First-principles data

dimerized Si(100) (2×1) with a monolayer of F, one on each dimer atom, N atom (in C2H6N; bonded to 2 C, and to Si of the surface) of reacted HfCp(NMe2)3 (split into C9H17FHfN2 (with F from the slab, with no bond to the surface) and C2H6N (on Si)), coverage 0.85 per nm² / PBEsol ΔSCF on r2SCAN+rVV10 geometries (remark: not checked against measurements; other products may be lower) / core-level shift of N 1s, referenced to N bonded to 2 C and Hf in isolated HfCp(NMe2)3, mean of 3 such atoms: 1.01 eV
bare a-InGaZnO4, N atom (bonded to 2 C and Zr, and to Ga of the surface) of intact adsorbed ZrCp(NMe2)3, coverage 0.86 per nm² / HSE06 ΔSCF on r2SCAN+rVV10 geometries (remark: not checked against measurements; one small patch, and a learned potential made the glass; at best metastable, as a reacted form is lower) / N 1s core-level binding-energy shift relative to N bonded to 2 C and Zr in gaseous ZrCp(NMe2)3, averaged over 3 such atoms: 1.35 eV
c-boron nitride, substitutional Fe impurity at the B site, charge +1, atom: N with 3 B at 1.56 Å and 1 Fe at 1.74 Å, 1.7 Å from the defect / r2SCAN ΔSCF (remark: such values missed their lab check) / N 1s core-electron binding energy shift (ΔCEBE) relative to the pristine lattice: 0.67 eV / N 1s initial-state CLS vs. defect-free bulk: 1.26 eV / ΔE_B(N 1s) due to final-state effects (vs. the pristine host): -0.59 eV
adsorbate-free W(110), N atom (in C2H6N; bonded to 2 C, and to 2 W of the surface; one of 2 alike) of the adsorbed product of the step Ti(NMe2)3* → Ti(NMe2)2* + NMe2* (earlier: Ti(NMe2)4 dissociates at its bond to NMe2), coverage 0.88 per nm² / r2SCAN ΔSCF on r2SCAN+rVV10 geometries (remark: not checked against measurements; the product may have lower forms) / N 1s binding energy shift with respect to N bound to 2 C and one Ti in gas-phase TDMAT (work function of the adsorbate-free surface added): 0.64 eV / initial-state part of the N 1s shift (relative to N bonded to 2 C and Ti in gaseous Ti(NMe2)4, after adding the adsorbate-free surface's work function): 2.80 eV / final-state (screening) part of the N 1s shift (relative to N bonded to 2 C and Ti in gaseous Ti(NMe2)4, after adding the adsorbate-free surface's work function): -2.16 eV
GaN/Si3N4 heterostructure formed on the polar surfaces of GaN, N atom (bonded to 4 Si at 1.85 to 2.07 Å; 3.2 Å from the defect's centre; 5.5 Å into the amorphous Si3N4 from the interface at the N face (000-1) of GaN) at an N vacancy (charge +3; 3.7 Å into the amorphous Si3N4 from the interface at the Ga face (0001) of GaN) in a stack / r2SCAN ΔSCF on HSE06 geometries (remark: atoms' shifts narrowly missed their lab check; one small model of the interface; includes a wider rearrangement of the stack; a bond of the stack has broken; a lower structure may be missing) / XPS binding-energy shift of N 1s from the same atom's defect-free value: 2.19 eV
(101) surface of α-cristobalite SiO2 with a single-silanol density of 4.9 nm⁻², N atom (in a molecule with no bond to the surface; bonded to 2 H and N; accepting an H bond from O, donating an H bond to O) of intact adsorbed Me2NNH2, coverage 0.61 per nm² / r2SCAN ΔSCF on r2SCAN+rVV10 geometries (remark: not checked against measurements) / core-level N 1s binding-energy shift (relative to N bonded to 2 H and N in gaseous Me2NNH2): 0.84 eV / initial-state part of the N 1s shift (relative to N bonded to 2 H and N in gaseous Me2NNH2): 1.76 eV / final-state (screening) part of the N 1s shift (relative to N bonded to 2 H and N in gaseous Me2NNH2): -0.92 eV
pristine monoclinic ZrO2(-111), N atom (bonded to N and C, and to Zr of the surface) of intact adsorbed benzotriazole, coverage 0.75 per nm² / PBEsol ΔSCF on r2SCAN+rVV10 geometries (remark: not checked against measurements; less sure, as electrons probably drifted into a level that the hole pulls down) / core-level N 1s binding-energy shift (relative to N bonded to N and C in gaseous benzotriazole): 0.61 eV
pristine monoclinic HfO2(-111), N atom (bonded to 2 C and Si, and to Hf of the surface) of intact adsorbed SiH3(NiPr2), coverage 0.76 per nm² / HSE06 ΔSCF on r2SCAN+rVV10 geometries (remark: not checked against measurements; at best metastable, as a reacted form is lower) / ΔBE(N 1s) vs. N bonded to 2 C and Si in SiH3(NiPr2)(g): -0.28 eV
amorphous Si3N4 (NH2: 4.3 nm⁻², NH: 4.3 nm⁻²), N atom (in a molecule with no bond to the surface; bonded to H and 2 Si) of intact adsorbed SiMe3(NHSiMe3), coverage 0.86 per nm² / HSE06 ΔSCF on r2SCAN+rVV10 geometries (remark: not checked against measurements; one small patch, and a learned potential made the glass; the surface is metastable, as it has a lower form) / shift in N 1s binding energy relative to N bonded to H and 2 Si in SiMe3(NHSiMe3) gas: -1.64 eV
zinc-blende GaP (space group F-43m), N on P's site next to O on P's site, charge -1, atom: N with 4 Ga at 2.01 to 2.08 Å, part of the defect / r2SCAN ΔSCF (remark: such values missed their lab check; one k-point can split like atoms by about 0.3 eV) / ΔE_B(N 1s) relative to N_P (q = 0): -0.55 eV / initial-state component of the N 1s XPS chemical shift, referenced to nitrogen substituting for phosphorus in the 0 charge state: -0.56 eV / core-hole screening contribution to the N 1s binding-energy shift with respect to substitutional N_P with charge 0: 0.01 eV
SiO2 on the polar faces of GaN, N atom (bonded to 1 O at 1.49 Å and 2 Ga at 1.94 to 1.95 Å; bonded to the added O; 1.0 Å into the GaN from the interface at the Ga face (0001) of GaN) at a Ga dangling bond (backed by three N) with added O (charge +1; 0.3 Å into the GaN from the interface at the Ga face (0001) of GaN) in a stack / HSE06 ΔSCF (remark: atoms' shifts narrowly missed their lab check; one small model of the interface) / XPS binding-energy shift of N 1s from the same atom's defect-free value: 1.94 eV
hydroxylated alpha-phase Al2O3 (0001) with 15.3 × 10¹⁴ bridging OH groups per cm², N atom (in a molecule with no bond to the surface; bonded to H, C and N; donating an H bond to O) of intact adsorbed 1,2,4-triazole, coverage 0.73 per nm² / r2SCAN ΔSCF on r2SCAN+rVV10 geometries (remark: not checked against measurements) / core-level N 1s binding-energy shift (relative to N bonded to H, C and N in gaseous triazole): -2.18 eV / initial-state part of the N 1s shift (relative to N bonded to H, C and N in gaseous triazole): -1.05 eV / final-state (screening) part of the N 1s shift (relative to N bonded to H, C and N in gaseous triazole): -1.13 eV